Computed values

[ωB97M-V/C-PCM//B3LYP-D4 with no outer waters and a literature proton hydration energy] loss of one H⁺ and 2 H₂O from [Sr(NH₃)(H₂O)₈]²⁺ to give [Sr(NH₃)(OH)(H₂O)₅]⁺ in aqueous solution (remark: the same calculation in ωB97M-V/SMD missed its lab check): pKa at 25 °C = 16.7
[PBE0-D3(BJ)/SMD//B3LYP-D4 with 12 explicit outer waters] acid dissociation [CeF₂(H₂O)₆]⁺ ⇌ [CeF₂(OH)(H₂O)₃] + 2 H₂O + H⁺ in water (remark: the same calculation in ωB97M-V/SMD missed its lab check; the method's mean absolute error on like measurements is 2.2 log units): pKa at 25 °C = 9.6
[ωB97M-V/C-PCM//B3LYP-D4 with no outer waters and a literature proton hydration energy] acid ionization [Si(H₃SiO₄)₂(OH)₂](aq) ⇌ H⁺(aq) + [Si(H₂SiO₄)(H₃SiO₄)(OH)₂]⁻(aq), ligand, in any protonation state: silicate (remark: the same calculation in ωB97M-V/SMD missed its lab check): pKa at 25 °C = 8.1
[ωB97M-V/SMD//B3LYP-D4 with 12 explicit outer waters] the aqueous equilibrium [Fe(C2H3N3)(H2O)5]²⁺ ⇌ [Fe(C2H2N3)(H2O)5]⁺ + H⁺, ligand, in any protonation state: 1,2,4-triazole (remark: this method missed its lab check; the method's mean absolute error on like measurements is 1.6 log units): pKa at 25 °C = 8.6, standard Gibbs energy of reaction at 25 °C = 48.9 kJ/mol
[ωB97M-V/SMD//B3LYP-D4 with 12 explicit outer waters plus a DLPNO-CCSD(T) correction found without them] H⁺ release from CH₄S forming CH₃S⁻ in aqueous medium, ligand, in any protonation state: methanethiolate (remark: the method's mean absolute error on like measurements is 1.0 log units; a structure keeps a stray imaginary mode): pKa at 25 °C = 10.2
[r²SCAN-D4/SMD//B3LYP-D4 with 12 explicit outer waters] H⁺ release from C₅H₂F₆O₂ forming C₅HF₆O₂⁻ in aqueous medium, ligand, in any protonation state: hexafluoroacetylacetonate (remark: the method's mean absolute error on like measurements is 2.0 log units): pKa at 25 °C = -3.8
[LC-ωPBE-D3(BJ)/SMD//B3LYP-D4 with no outer waters and a literature proton hydration energy] the aqueous equilibrium [VO2(C2H4O2)(H2O)3]⁺ ⇌ [VO(C2H3O2)(OH)2(H2O)] + H2O + H⁺, ligand, in any protonation state: acetate (remark: the same calculation in ωB97M-V/SMD missed its lab check; the method's mean absolute error on like measurements is 4.1 log units): pKa at 25 °C = -4.5
[ωB97M-V/SMD//B3LYP-D4 with 12 explicit outer waters plus a DLPNO-CCSD(T) correction found without them] aqueous-phase conversion of [Zn(H₂PO₄)(H₂O)₅]⁺ to [Zn(HPO₄)(H₂O)₅] with release of H⁺, ligand, in any protonation state: phosphate (remark: the same calculation in ωB97M-V/SMD missed its lab check; the method's mean absolute error on like measurements is 1.9 log units): pKa at 25 °C = 2.3
[DLPNO-CCSD(T)/CBS//B3LYP-D4 plus ωB97M-V/SMD solvation with no outer waters and a literature proton hydration energy] dissociation of aqueous C₃H₅N₂⁺ into H⁺ and C₃H₄N₂, ligand, in any protonation state: pyrazole (remark: the same calculation in ωB97M-V/SMD missed its lab check; the method's mean absolute error on like measurements is 3.2 log units): pKa at 25 °C = -0.2
[ωB97M-V/C-PCM//B3LYP-D4 with no outer waters and a literature proton hydration energy] aqueous-phase conversion of [Ru(C₃H₂O₄)(H₂O)₄]⁺ to [Ru(C₃H₂O₄)(OH)(H₂O)₃] with release of H⁺, ligand, in any protonation state: malonate (remark: the same calculation in ωB97M-V/SMD missed its lab check): pKa at 25 °C = -5.1
[r²SCAN-D4/SMD//B3LYP-D4 with 12 explicit outer waters] [Ga(NH₃)₂(H₂O)₄]3+ = [Ga(NH₃)₂(OH)(H₂O)₃]2+ + H+ (aqueous) (remark: the same calculation in ωB97M-V/SMD missed its lab check; the method's mean absolute error on like measurements is 2.6 log units): pKa at 25 °C = 0.6
[ωB97M-V/SMD//B3LYP-D4 with 12 explicit outer waters] acid ionization [Ge(C₂H₄NO₂)(OH)₃(H₂O)](aq) ⇌ H⁺(aq) + [Ge(C₂H₄NO₂)(OH)₄]⁻(aq), ligand, in any protonation state: glycinate (remark: this method missed its lab check; the method's mean absolute error on like measurements is 1.6 log units): pKa at 25 °C = 4.0, standard Gibbs energy of reaction at 25 °C = 22.7 kJ/mol
[DLPNO-CCSD(T)/CBS//B3LYP-D4 plus ωB97M-V/SMD solvation with no outer waters and a literature proton hydration energy] the aqueous equilibrium [WO(O2)(OH)2(H2O)2] ⇌ [WO2(O2)(OH)]⁻ + 2 H2O + H⁺, ligand, in any protonation state: peroxide (remark: the same calculation in ωB97M-V/SMD missed its lab check; the method's mean absolute error on like measurements is 4.4 log units): pKa at 25 °C = -1.9
[PBE0-D3(BJ)/SMD//B3LYP-D4 with no outer waters and a literature proton hydration energy] acid ionization [TiF₂(OH)₂(H₂O)₂](aq) ⇌ H⁺(aq) + [TiF₂(OH)₃(H₂O)]⁻(aq) (remark: the same calculation in ωB97M-V/SMD missed its lab check; the method's mean absolute error on like measurements is 4.1 log units): pKa at 25 °C = 8.9
[LC-ωPBE-D3(BJ)/SMD//B3LYP-D4 with no outer waters and a literature proton hydration energy] [In(H₂O)₆]3+ = [In(OH)(H₂O)₅]2+ + H+ (aqueous) (remark: the same calculation in ωB97M-V/SMD missed its lab check; the method's mean absolute error on like measurements is 4.1 log units): pKa at 25 °C = 0.7
[ωB97M-V/SMD//B3LYP-D4 with 12 explicit outer waters] acid–base equilibrium [Cd(C₂H₃N₃)(H₂O)₅]²⁺ ⇌ H⁺ + [Cd(C₂H₂N₃)(H₂O)₅]⁺ in aqueous medium, ligand, in any protonation state: 1,2,4-triazole (remark: this method missed its lab check; the method's mean absolute error on like measurements is 1.6 log units): pKa at 25 °C = 7.4, standard Gibbs energy of reaction at 25 °C = 42.3 kJ/mol
[ωB97M-V/SMD//B3LYP-D4 with 12 explicit outer waters] the aqueous equilibrium [VO(O2)(H2O)4]⁺ ⇌ [VO(O2)(OH)(H2O)2] + H2O + H⁺, ligand, in any protonation state: peroxide (remark: this method missed its lab check; the method's mean absolute error on like measurements is 1.6 log units): pKa at 25 °C = 3.3, standard Gibbs energy of reaction at 25 °C = 19.0 kJ/mol
[ωB97M-V/SMD//B3LYP-D4 with no outer waters and a literature proton hydration energy] acid–base equilibrium [Ce(C₆H₅O₂)(H₂O)₇]²⁺ ⇌ H⁺ + [Ce(C₆H₄O₂)(H₂O)₇]⁺ in aqueous medium, ligand, in any protonation state: catecholate (remark: this method missed its lab check; the method's mean absolute error on like measurements is 4.1 log units): pKa at 25 °C = 6.3, standard Gibbs energy of reaction at 25 °C = 35.8 kJ/mol
[ωB97M-V/SMD//B3LYP-D4 with 12 explicit outer waters] dissociation of aqueous C₂H₆NO₂⁺ into H⁺ and C₂H₅NO₂, ligand, in any protonation state: acetohydroxamate (remark: the method's mean absolute error on like measurements is 1.1 log units): pKa at 25 °C = 0.3, standard Gibbs energy of reaction at 25 °C = 1.7 kJ/mol
[r²SCAN-D4/SMD//B3LYP-D4 with 12 explicit outer waters] formation of [RuO₄(OH)]⁻ from [RuO₄] and H₂O in aqueous solution with release of H⁺ (remark: the same calculation in ωB97M-V/SMD missed its lab check; the method's mean absolute error on like measurements is 2.6 log units; a relaxation didn't converge): pKa at 25 °C = 11.9
[PBE0-D3(BJ)/SMD//B3LYP-D4 with 12 explicit outer waters] formation of [WO₃(H₃SiO₄)]⁻ from [WO₂(H₃SiO₄)(OH)(H₂O)₂] in aqueous solution with release of 2 H₂O and one H⁺, ligand, in any protonation state: silicate (remark: the same calculation in ωB97M-V/SMD missed its lab check; the method's mean absolute error on like measurements is 2.2 log units): pKa at 25 °C = -1.7
[r²SCAN-D4/SMD//B3LYP-D4 with no outer waters and a literature proton hydration energy] acid–base equilibrium [Co(C₃H₄N₂)(H₂O)₅]²⁺ ⇌ H⁺ + [Co(C₃H₄N₂)(OH)(H₂O)₄]⁺ in aqueous medium, ligand, in any protonation state: imidazole (remark: the same calculation in ωB97M-V/SMD missed its lab check; the method's mean absolute error on like measurements is 4.0 log units): pKa at 25 °C = 10.0
[r²SCAN-D4/SMD//B3LYP-D4 with no outer waters and a literature proton hydration energy] the aqueous equilibrium [WO(OH)4(H2O)]⁻ ⇌ [WO(OH)5]²⁻ + H⁺ (remark: the same calculation in ωB97M-V/SMD missed its lab check; the method's mean absolute error on like measurements is 4.0 log units): pKa at 25 °C = 17.6
[ωB97M-V/C-PCM//B3LYP-D4 with no outer waters and a literature proton hydration energy] formation of neutral [Cu(C₃H₂O₄)(H₂O)₃] plus H₂O and H⁺ from the [Cu(C₃H₃O₄)(H₂O)₄]⁺ cation in water, ligand, in any protonation state: malonate (remark: the same calculation in ωB97M-V/SMD missed its lab check): pKa at 25 °C = -3.0
[ωB97M-V/SMD//B3LYP-D4 with 12 explicit outer waters plus a DLPNO-CCSD(T) correction found without them] aqueous equilibrium C6H22N4⁴⁺ ⇌ C6H21N4³⁺ + H⁺, ligand, in any protonation state: triethylenetetramine (remark: the method's mean absolute error on like measurements is 1.0 log units): pKa at 25 °C = 4.6
[ωB97M-V/SMD//B3LYP-D4 with 12 explicit outer waters] acid–base equilibrium [Ru(H₂PO₄)(H₂O)₅]²⁺ ⇌ H⁺ + [Ru(HPO₄)(H₂O)₅]⁺ in aqueous medium, ligand, in any protonation state: phosphate (remark: this method missed its lab check; the method's mean absolute error on like measurements is 1.6 log units): pKa at 25 °C = 0.0, standard Gibbs energy of reaction at 25 °C = -0.2 kJ/mol
[PBE0-D3(BJ)/SMD//B3LYP-D4 with no outer waters and a literature proton hydration energy] dissociation of aqueous C₃H₄NS⁺ into H⁺ and C₃H₃NS, ligand, in any protonation state: thiazole (remark: the same calculation in ωB97M-V/SMD missed its lab check; the method's mean absolute error on like measurements is 3.8 log units): pKa at 25 °C = 0.9
[PBE0-D3(BJ)/SMD//B3LYP-D4 with no outer waters and a literature proton hydration energy] the aqueous equilibrium [Ce(OH)2(H2O)5]⁺ ⇌ [Ce(OH)3(H2O)3] + H2O + H⁺ (remark: the same calculation in ωB97M-V/SMD missed its lab check; the method's mean absolute error on like measurements is 4.1 log units): pKa at 25 °C = 12.6
[ωB97M-V/SMD//B3LYP-D4 with no outer waters and a literature proton hydration energy] acid ionization [Ti(C₂O₄)(OH)₂(H₂O)₂](aq) ⇌ H⁺(aq) + [Ti(C₂O₄)(OH)₃(H₂O)]⁻(aq), ligand, in any protonation state: oxalate (remark: this method missed its lab check; the method's mean absolute error on like measurements is 4.1 log units): pKa at 25 °C = -1.1, standard Gibbs energy of reaction at 25 °C = -6.5 kJ/mol
[PBE0-D3(BJ)/SMD//B3LYP-D4 with 12 explicit outer waters] the aqueous equilibrium [Co(C6H5O2)(H2O)4]⁺ ⇌ [Co(C6H4O2)(H2O)4] + H⁺, ligand, in any protonation state: catecholate (remark: the same calculation in ωB97M-V/SMD missed its lab check; the method's mean absolute error on like measurements is 2.2 log units): pKa at 25 °C = 3.7
[PBE0-D3(BJ)/SMD//B3LYP-D4 with no outer waters and a literature proton hydration energy] dissociation equilibrium [HfCl(OH)(H₂O)₆]²⁺ ⇄ H⁺ + [HfCl(OH)₂(H₂O)₄]⁺ + H₂O in aqueous medium (remark: the same calculation in ωB97M-V/SMD missed its lab check; the method's mean absolute error on like measurements is 4.1 log units): pKa at 25 °C = -2.0
[DLPNO-CCSD(T)/CBS//B3LYP-D4 plus ωB97M-V/SMD solvation with no outer waters and a literature proton hydration energy] aqueous-phase conversion of [Al(SO₄)(H₂O)₅]⁺ to [Al(SO₄)(OH)(H₂O)₄] with release of H⁺, ligand, in any protonation state: sulfate (remark: the same calculation in ωB97M-V/SMD missed its lab check; the method's mean absolute error on like measurements is 4.4 log units): pKa at 25 °C = 1.8